First-principles data

rev-vdW-DF2//r2SCAN+rVV10 predicts that the reaction RuCp2 → Ru(C5H5)* + C5H5* (RuCp2 = bis(cyclopentadienyl)ruthenium) on hydroxylated (-111) surface of monoclinic ZrO2, with 4.5 bridging OH groups per nm² (1.33 nm² cell) (remark: r2SCAN+rVV10 missed its lab check on barriers; the saddle may be that of another motion) has an energy barrier with respect to the adsorbed state of 2.27 eV and an apparent barrier (transition state vs. separated reactants) of 1.56 eV. RPBE//r2SCAN+rVV10 gives the etch step (*Si)2(*SiH)SiH + HF(g) + NH3(g) → (*Si)2(*SiH)SiF + H2(g) + NH3(g) (HF replacing H, with NH3 as the proton's relay) on silicon (100)-(2×1) with a single hydrogen on each dimer atom (1.18 nm² cell) (remark: r2SCAN+rVV10 missed its lab check on barriers; a barrierless path may exist; a higher saddle may lie on the way; the saddle covers only a later part of the step) a reaction barrier with respect to the adsorbed reactant of 0.68 eV and an energy of the transition state relative to the isolated reactants of 0.41 eV. HSE06-D3(BJ)//r2SCAN+rVV10 gives the reaction O-Sn(NMe2)3* + OH → O-Sn(NMe2)2(NMeCH2)* + H2O (hydrogen abstraction by a radical; following O-H* + Sn(NMe2)4 → O-Sn(NMe2)3* + HNMe2; the grafted Sn is bonded to one O of the surface) on SiO2(101) surface (α-cristobalite) bearing 4.9 OH/nm² as single silanols (1.63 nm² cell) (remark: not checked against measurements; depends on whether the radical takes a hydrogen bond; the surface has already gained unpaired spins) an activation energy with respect to the adsorbed reactant of 0.69 eV and an overall reaction barrier, maximum energy rise from any state to a subsequent state, including product desorption of 0.70 eV. r2SCAN+rVV10 gives the reaction O-H* + SiMe3(NMe2) → O-SiMe3* + HNMe2 (SiMe3(NMe2) = (dimethylamino)trimethylsilane) on hydroxylated (-111) surface of monoclinic HfO2 with terminal and bridging OH coverages of 2.3 and 2.3 nm⁻², respectively (1.31 nm² cell) (remark: this method missed its lab check on barriers; the adsorbed and transition states count from slightly different forms of the surface; the reference surface relaxed to a lower form) an energy barrier with respect to the adsorbed state of 0.81 eV. rev-vdW-DF2//r2SCAN+rVV10 predicts that the reaction MoO2Cl* → MoO2* + Cl* (further dissociation; following MoO2Cl2 → MoO2Cl* + Cl*; the grafted Mo is bonded to two O of the surface) on bare anatase TiO2 (101) slab (1.16 nm² cell) (remark: not checked against measurements) has a reaction barrier of 0.98 eV and an energy barrier of the reverse step of 0.90 eV. r2SCAN+rVV10 gives the reaction Mo(CO)6 → Mo(CO)5* + CO on a-Si3N4 with 4.3 F/nm² and 4.3 NH/nm² (1.16 nm² cell) (remark: this method missed its lab check on barriers; its edge-sharing tetrahedra may be unusually reactive; one patch of a glass that a learned potential made; the slab has a lower form) an energy barrier with respect to the adsorbed state of 1.35 eV and an apparent barrier (transition state vs. separated reactants) of 0.75 eV. rev-vdW-DF2//r2SCAN+rVV10 predicts that the reaction SiH2Cl2(g) + Cl* → H* + SiHCl3(g) (exchange with a surface group; the two bonds swap partners) at a surface Ge atom on chlorine-covered germanium (110) surface (1.36 nm² cell) (remark: not checked against measurements; includes the strain of a crowded layer) has an activation energy with respect to the adsorbed reactant of 1.98 eV, an apparent activation energy (TS relative to the separated reactants) of 1.59 eV, a reverse barrier from the adsorbed products of 2.63 eV and an overall reaction barrier, maximum energy rise from any state to a subsequent state, including product desorption of 1.98 eV. HSE06-D3(BJ)//r2SCAN+rVV10 predicts that the reaction H* + H* → H2(g) (recombinative desorption) at neighbouring atoms of two dimers in one row (Si-H and Si-H) on otherwise clean Si(001)-2x1, the first atom's dimer partner being one Sn atom (2.36 nm² cell) (remark: r2SCAN+rVV10 missed its lab check on barriers) has a reaction barrier of 2.01 eV and a reverse barrier from the adsorbed products of 0.32 eV.